{"compound": "Nb₃Si₂", "space_group": "P4/mbm", "system": "niobium-site calcium (6-fold site), 1 out of 18", "method": "PBEsol", "substitutional energy [eV]": 1.54}